r2SCAN+rVV10 and r2SCAN run on CrO3 (chromium trioxide) (Ama2) finished: elastic constant C44 = 2.8 GPa, elastic constant C55 = 8.0 GPa, elastic constant C66 = 12.9 GPa
r2SCAN+U and HSE06 run on Fe-langasite Sr3Fe3NbSi2O14 finished: elastic constant C11 = 132 GPa, elastic constant C12 = 73.0 GPa, elastic constant C13 = 72.1 GPa, elastic constant C33 = 193 GPa, elastic constant C44 = 42.1 GPa, elastic constant C14 = -8.6 GPa
r2SCAN+rVV10 and r2SCAN run on AgCd2GaSe2S2 (Cm) finished: elastic constant C11 = 75.2 GPa, elastic constant C12 = 35.5 GPa, elastic constant C13 = 43.8 GPa, elastic constant C22 = 73.8 GPa, elastic constant C23 = 45.1 GPa, elastic constant C33 = 76.9 GPa
r2SCAN+rVV10 and r2SCAN run on Bi3GaS6 (Cmc21) finished: elastic constant C44 = 18.7 GPa, elastic constant C55 = 18.2 GPa, elastic constant C66 = 15.3 GPa
r²SCAN run on α-cristobalite germania (P41212) finished: elastic constant C11 = 47.9 GPa, elastic constant C12 = 2.7 GPa, elastic constant C13 = 9.7 GPa, elastic constant C33 = 42.8 GPa, elastic constant C44 = 46.6 GPa, elastic constant C66 = 12.8 GPa
r²SCAN run on NbSbO4 (Pna21) finished: elastic constant C44 = 34.6 GPa, elastic constant C55 = 48.6 GPa, elastic constant C66 = 30.8 GPa
r2SCAN+rVV10 and r2SCAN run on MgCd3Se4 (P-43m) finished: elastic constant C11 = 64.2 GPa, elastic constant C12 = 47.7 GPa, elastic constant C44 = 22.3 GPa
r²SCAN run on AuAsOS (P21) finished: elastic constant C44 = 4.8 GPa, elastic constant C55 = 7.7 GPa, elastic constant C66 = 8.4 GPa, elastic constant C15 = 2.6 GPa, elastic constant C25 = 3.8 GPa, elastic constant C35 = 9.9 GPa
r²SCAN run on CaZn3F8 (Cm) finished: elastic constant C46 = 1.1 GPa
r²SCAN run on Al7BN8 (Cm) finished: elastic constant C44 = 140 GPa, elastic constant C55 = 129 GPa, elastic constant C66 = 128 GPa, elastic constant C15 = 1.9 GPa, elastic constant C25 = 9.6 GPa, elastic constant C35 = -5.5 GPa
r2SCAN+U and HSE06 run on NiMnV4O12 (C2) finished: elastic constant C46 = -4.4 GPa
r2SCAN+rVV10 and r2SCAN run on Mg3HgSe4 (Pmn21) finished: elastic constant C11 = 72.8 GPa, elastic constant C12 = 43.1 GPa, elastic constant C13 = 36.7 GPa, elastic constant C22 = 72.4 GPa, elastic constant C23 = 36.7 GPa, elastic constant C33 = 81.7 GPa
r²SCAN run on Cd5(BO3)3Cl (Cm) finished: elastic constant C44 = 22.7 GPa, elastic constant C55 = 31.2 GPa, elastic constant C66 = 42.1 GPa, elastic constant C15 = 15.5 GPa, elastic constant C25 = 8.9 GPa, elastic constant C35 = 5.8 GPa
r2SCAN+rVV10 and r2SCAN run on InAlSnF6 (Cm) finished: elastic constant C44 = 15.1 GPa, elastic constant C55 = 13.9 GPa, elastic constant C66 = 22.7 GPa, elastic constant C15 = -0.3 GPa, elastic constant C25 = -0.5 GPa, elastic constant C35 = 1.2 GPa
r²SCAN run on CaLaMgTaO6 (Pc) finished: elastic constant C46 = 2.6 GPa
r²SCAN run on trigonal lithium sodium sulfate finished: elastic constant C11 = 67.7 GPa, elastic constant C12 = 25.0 GPa, elastic constant C13 = 30.4 GPa, elastic constant C33 = 104 GPa, elastic constant C44 = 28.2 GPa, elastic constant C15 = -1.8 GPa
r²SCAN run on TeO2 (C2) finished: elastic constant C46 = 3.5 GPa
r²SCAN run on HfSnSi2O7 (C2) finished: elastic constant C11 = 288 GPa, elastic constant C12 = 64.1 GPa, elastic constant C13 = 98.5 GPa, elastic constant C22 = 156 GPa, elastic constant C23 = 106 GPa, elastic constant C33 = 208 GPa
r²SCAN run on Ag2HgGeS4 (Pc) finished: elastic constant C11 = 93.7 GPa, elastic constant C12 = 46.7 GPa, elastic constant C13 = 42.1 GPa, elastic constant C22 = 77.5 GPa, elastic constant C23 = 47.2 GPa, elastic constant C33 = 73.1 GPa
r²SCAN run on GaAl3N4 (Pm) finished: elastic constant C46 = -1.5 GPa
r²SCAN run on BaSrAg2Te2F2 (P4mm) finished: elastic constant C11 = 90.6 GPa, elastic constant C12 = 27.6 GPa, elastic constant C13 = 38.8 GPa, elastic constant C33 = 54.6 GPa, elastic constant C44 = 21.3 GPa, elastic constant C66 = 18.8 GPa
r2SCAN+rVV10 and r2SCAN run on Ba4SbAsO (I4mm) finished: elastic constant C11 = 68.7 GPa, elastic constant C12 = 27.3 GPa, elastic constant C13 = 23.7 GPa, elastic constant C33 = 65.7 GPa, elastic constant C44 = 17.9 GPa, elastic constant C66 = 24.9 GPa
r²SCAN run on AgAlSiS4 (I-4) finished: elastic constant C16 = -1.6 GPa
r²SCAN run on Rb6Si10O23 (Amm2) finished: elastic constant C44 = 23.0 GPa, elastic constant C55 = 29.5 GPa, elastic constant C66 = 26.0 GPa